When SiH(CH3)3(a) → Si(CH3)3(a) + H(a) on the Mo(110) surface with a preadsorbed oxygen density of 10.7 atoms/nm² (1.12 nm² cell) is calculated with harmonic transition-state theory on optB88-vdW//rev-vdW-DF2 (remark: the same calculation in rev-vdW-DF2 missed its lab check on clean surfaces' barriers; the layer has a lower arrangement that the search missed; the barrier may be too high, as the path starts above the reactants' lowest state; the saddle has no imaginary mode on a rigid slab; may be too fast, as any rise to the separated fragments isn't counted), the log10 of the forward rate constant in s⁻¹ (200 °C) is 1.9, the log10 of the forward rate constant in s⁻¹ (300 °C) is 3.6 and the log10 of the forward rate constant in s⁻¹ (400 °C) is 4.9.
When the surface reaction RhCl(PF3)2_ads → Rh(PF3)2_ads + Cl_ads on Rh(111) with 7.6 × 10¹⁴ cm⁻² of preadsorbed CO (1.57 nm² cell) is calculated with harmonic transition-state theory on r2SCAN+rVV10//rev-vdW-DF2 (remark: the same calculation in rev-vdW-DF2 missed its lab check on clean surfaces' barriers; the slab's lower magnetic state isn't used; may be too fast, as any rise to the separated fragments isn't counted), the log10 of the forward rate constant in s⁻¹ (200 °C) is 11.0, the log10 of the forward rate constant in s⁻¹ (300 °C) is 11.3, the log10 of the forward rate constant in s⁻¹ (400 °C) is 11.5 and the log10 of the reaction probability per collision from the gas (300 °C, if the layer doesn't block it) is 0.0.
We ran harmonic transition-state theory on r2SCAN+rVV10//rev-vdW-DF2 on the reaction SiH4* → SiH3* + H* on Si-terminated NbSi2(10-12) precovered with 5.2 I per nm² (1.53 nm² cell) (remark: the same calculation in rev-vdW-DF2 missed its lab check on clean surfaces' barriers; the layer rearranges into a higher form than its reference, and a lower one may exist; the surface itself rearranges) and found that its log10 of the forward rate constant in s⁻¹ (200 °C) is 10.8, its log10 of the forward rate constant in s⁻¹ (300 °C) is 11.2 and its log10 of the forward rate constant in s⁻¹ (400 °C) is 11.5.
We ran harmonic transition-state theory on RPBE//rev-vdW-DF2 on Ir(CH3C(O)CHC(CH2)O)(acac)2* → Ir(acac)2* + CH3C(O)CHC(CH2)O* at the iridium (100) surface (acac: acetylacetonate) (remark: the barrier may be too low, as DFT didn't follow the whole path) and found that its log10 of the forward rate constant in s⁻¹ (200 °C) is 13.0, its log10 of the forward rate constant in s⁻¹ (300 °C) is 13.1, its log10 of the forward rate constant in s⁻¹ (400 °C) is 13.1 and its log10 of the backward rate constant in s⁻¹ (300 °C, per site at unit coverages) is 1.0.
When the reaction CHCHCHCHCH* → CHCHCCHCH* + H* on Co/Si-terminated CoSi2(110) is calculated with harmonic transition-state theory on rev-vdW-DF2 (remark: this method missed its lab check on barriers), the log10 of the forward rate constant in s⁻¹ (200 °C) is 8.3, the log10 of the forward rate constant in s⁻¹ (300 °C) is 9.1, the log10 of the forward rate constant in s⁻¹ (400 °C) is 9.7 and the log10 of the backward rate constant in s⁻¹ (300 °C, per site at unit coverages) is 2.5.
When the reaction CCHCHCC* → CHCC* + CHC* on Cu(111) is calculated with harmonic transition-state theory on r2SCAN+rVV10//rev-vdW-DF2 (remark: the same calculation in rev-vdW-DF2 missed its lab check on barriers), the log10 of the forward rate constant in s⁻¹ (200 °C) is -5.7, the log10 of the forward rate constant in s⁻¹ (300 °C) is -2.3, the log10 of the forward rate constant in s⁻¹ (400 °C) is 0.0 and the log10 of the backward rate constant in s⁻¹ (300 °C, per site at unit coverages) is 6.4.
We ran harmonic transition-state theory on RPBE//rev-vdW-DF2 on the reaction Al(acac)Cl2* → Al(acac)Cl* + Cl* on Al/Cu-terminated θ-CuAl2(101) (acac: acetylacetonate) (remark: no saddle, as the path falls straight to the products; the reactant is unbound in this method, so this means little) and found that its log10 of the forward rate constant in s⁻¹ (200 °C) is 12.4, its log10 of the forward rate constant in s⁻¹ (300 °C) is 12.4 and its log10 of the forward rate constant in s⁻¹ (400 °C) is 12.4.
We ran harmonic transition-state theory on rev-vdW-DF2 on the reaction Ru(cymene)(chd)* → Ru(cyclo[CH2CHCHCHCHCH])(cymene)* + H* on Ru(10-15) precovered with 0.6 cymene per nm² (1.69 nm² cell, chd: 1,3-cyclohexadiene, cymene: p-cymene) (remark: this method missed its lab check on clean surfaces' barriers; an adsorbate's ring lies on the surface, and has nearly left its metal; it may split as it lands; the barrier may be far too high, as the path may not begin at the reactant's lowest pose; the layer rearranges into a higher form than its reference, and a lower one may exist; the search may have missed a lower arrangement of the layer; may be too fast, as any rise to the separated fragments isn't counted) and found that its log10 of the forward rate constant in s⁻¹ (200 °C) is 8.3, its log10 of the forward rate constant in s⁻¹ (300 °C) is 9.2 and its log10 of the forward rate constant in s⁻¹ (400 °C) is 9.8.
When the reaction Ti(cyclo[CCHCHCHCH])(Cp)* → Ti(Cp)* + cyclo[CCHCHCHCH]* on Si/Ti-terminated C54-TiSi2(131) (axes a < b < c) is calculated with harmonic transition-state theory on rev-vdW-DF2 (remark: this method missed its lab check on barriers; an adsorbate's ring lies on the surface, and has nearly left its metal; the saddle has no imaginary mode on a rigid slab), the log10 of the forward rate constant in s⁻¹ (200 °C) is 6.6, the log10 of the forward rate constant in s⁻¹ (300 °C) is 7.7 and the log10 of the forward rate constant in s⁻¹ (400 °C) is 8.5.
When the reaction Al(N(CH3)2)(Me-amd)* → Al(Me-amd)* + N(CH3)2* on Al/Cu-terminated η2-CuAl(001) (axes b < c < a) (Me-amd: N,N'-dimethylacetamidinate) is calculated with harmonic transition-state theory on rev-vdW-DF2 (remark: this method missed its lab check on barriers; the barrier may be too low, as DFT didn't follow the whole path), the log10 of the forward rate constant in s⁻¹ (200 °C) is -2.4, the log10 of the forward rate constant in s⁻¹ (300 °C) is 0.4, the log10 of the forward rate constant in s⁻¹ (400 °C) is 2.4 and the log10 of the backward rate constant in s⁻¹ (300 °C, per site at unit coverages) is 4.6.
When Si2Cl6* → 2 SiCl3* over Cl-covered, Si-terminated TaSi2(10-12) at an Cl density of 7.9 nm⁻² (1.53 nm² cell) is calculated with harmonic transition-state theory on RPBE//rev-vdW-DF2 (remark: the surface itself rearranges; the layer rearranges into a lower form than its reference; an adsorbed state may be short-lived; the barrier may be too high, as the path starts above the reactants' lowest state; counts from the reactant's rearranged layer; the top may be too high, as its layer is in a higher form than the reactant's; may include a further rebuilding of the surface; DFT didn't follow the whole path; may be too fast, as any rise to the separated fragments isn't counted; the reactant is unbound in this method, so this means little), the log10 of the forward rate constant in s⁻¹ (200 °C) is -37.1, the log10 of the forward rate constant in s⁻¹ (300 °C) is -28.6 and the log10 of the forward rate constant in s⁻¹ (400 °C) is -22.7.
We ran harmonic transition-state theory on RPBE//rev-vdW-DF2 on MoOCl4* → MoCl4* + O* on Mo-precovered, Si-terminated Mo3Si(110) (17.7 Mo/nm²) (1.35 nm² cell) (remark: an adsorbed state may be short-lived; it may split as it lands; the saddle has no imaginary mode on a rigid slab; may be too fast, as any rise to the separated fragments isn't counted; a reactant or product has no intact minimum) and found that its log10 of the forward rate constant in s⁻¹ (200 °C) is 11.2, its log10 of the forward rate constant in s⁻¹ (300 °C) is 11.5 and its log10 of the forward rate constant in s⁻¹ (400 °C) is 11.6.